rev-vdW-DF2 gives the reaction of adsorbed Cp with adsorbed atomic O to form adsorbed cyclo[CCHCHCHCH] and adsorbed OH on Ru(0001) a C-H distance in the transition state (breaking bond) of 1.55 Å, a H-O distance in the transition state (forming bond) of 1.18 Å, a magnitude of the transition state's imaginary frequency (rigid slab) of 1293 cm-1, a net Bader charge on the adsorbate in the transition state of -1.11 e and a zero-point correction to the forward barrier of -0.16 eV.
rev-vdW-DF2 gives the step in which adsorbed CH₂CHC(O)CHCC and adsorbed O react to give adsorbed CHCHC(O)CHCC and adsorbed OH on Rh(211) a C-H distance in the transition state (breaking bond) of 1.49 Å, a H-O distance in the transition state (forming bond) of 1.20 Å, a magnitude of the transition state's imaginary frequency (rigid slab) of 1535 cm-1, a net Bader charge on the adsorbate in the transition state of -1.61 e and a zero-point correction to the forward barrier of -0.17 eV.
rev-vdW-DF2 gives the step in which adsorbed CH₃C(C)CH₂ and adsorbed O react to give adsorbed CH₃C(C)CH and adsorbed OH on Mo(110) a C-H distance in the transition state (breaking bond) of 1.51 Å, a H-O distance in the transition state (forming bond) of 1.20 Å, a magnitude of the transition state's imaginary frequency (rigid slab) of 1299 cm-1, a net Bader charge on the adsorbate in the transition state of -2.05 e and a zero-point correction to the forward barrier of -0.10 eV.